First-principles data

r2SCAN+U predicts that orthorhombic La2FeO5 (Pnma, No. 62) (remark: has imaginary modes; may be too low, without LO-TO splitting) has a highest phonon frequency of 717 cm-1.
r2SCAN predicts that orthorhombic In2HfTeO8 (Cmmm, No. 65) has a highest polar longitudinal frequency of 782 cm-1.
r2SCAN gives orthorhombic SrCa(CO3)2 (Pmc21, No. 26) (remark: signs depend on the cell's orientation) a second-harmonic coefficient (d31) of -0.96 pm/V, a second-harmonic coefficient (d32) of 0.95 pm/V and a second-harmonic coefficient (d33) of 0.24 pm/V.
r2SCAN + spin-orbit coupling gives conduction-band electrons in trigonal PtP2O6F2 (P-3, No. 147) (remark: The electrons are so heavy that they may hop rather than move in bands, which the calculation assumes) a highest power factor over relaxation time (300 K) of 10 ×10¹⁰ W/(m K² s), a highest power factor over relaxation time (600 K) of 9.2 ×10¹⁰ W/(m K² s) and a highest power factor over relaxation time (900 K) of 7.7 ×10¹⁰ W/(m K² s).
r2SCAN+rVV10 gives monoclinic Cu2CdSnTe3S (Cm, No. 8) (at 300 K) a lattice thermal conductivity within one 100 nm grain (a) of 2.4 W/(m K), a lattice thermal conductivity within one 100 nm grain (b) of 2.2 W/(m K) and a lattice thermal conductivity within one 100 nm grain (c) of 1.8 W/(m K).
HSE06 gives the As 3d5/2 core level of GeAs2Te4 (R-3m) a binding energy from the valence band top of 41.48 eV.
r2SCAN gives CoSb2-type RhP2 a strongest infrared line of 317 cm-1, a strongest infrared line's intensity of 674 km/mol, a total infrared intensity of 1666 km/mol and a highest polar longitudinal frequency of 462 cm-1.
r2SCAN + spin-orbit coupling gives holes in orthorhombic CH3CsN2O (P212121, No. 19) (remark: The holes are so heavy that they may hop rather than move in bands, which the calculation assumes) a highest power factor over relaxation time (300 K) of 5.0 ×10¹⁰ W/(m K² s), a highest power factor over relaxation time (600 K) of 5.3 ×10¹⁰ W/(m K² s) and a highest power factor over relaxation time (900 K) of 4.3 ×10¹⁰ W/(m K² s).
r2SCAN gives tetragonal AgCd2GaSe4 (I-42m, No. 121) a refractive indices for light polarised (across c) of 2.662 and a refractive indices for light polarised (along c) of 2.645.
r2SCAN+U predicts that trigonal CoInTeO6 (P312, No. 149) has a mean longitudinal polar phonon of 59 meV.
r2SCAN predicts that monoclinic HfSi2O6 (C2/c, No. 15) has an electronic permittivity of 2.93, an ionic permittivity of 4.14, a refractive index of 1.71, a birefringence of 0.047, a reflectance below the gap of 0.069 and an electronic polarisability of 10.6 Å³ per formula unit.
PBEsol + spin-orbit coupling gives trigonal Hf2NbC3 (P-3m1, No. 164) a plasma energy of 4.7 eV, a root mean square Fermi speed of 0.61 ×10⁶ m/s, a coupling weighted logarithmic mean phonon energy of 34 meV, a coupling weighted root mean square phonon energy of 48 meV, a lambda times mean square phonon energy of 1100 meV² and a phonon energy below which half of lambda lies of 27 meV.
r2SCAN+U gives hexagonal BaMnO3 (P63cm, No. 185) (at 600 K) a median speed (heat carriers along the worst direction) of 1.8 km/s and a median lifetime (heat carriers along the worst direction) of 2.2 ps.
r2SCAN gives LiNbO3-type MgTiO3 (R3c, No. 161) (at 600 K) a lattice thermal conductivity (a) of 6.2 W/(m K), a lattice thermal conductivity (b) of 6.2 W/(m K) and a lattice thermal conductivity (c) of 5.8 W/(m K).
r2SCAN gives orthorhombic Pb2MgWO6 a static dielectric constant of 66.5. In the lab, Pb2MgWO6 (Pnma) shows a static permittivity of 140 (ceramic, 298 K, approximate value).
r2SCAN gives triclinic Bi4V2O11 (P-1, No. 2) a nearest neighbours (V–O) of 1.66 Å and a nearest neighbours (Bi–O) of 2.22 Å.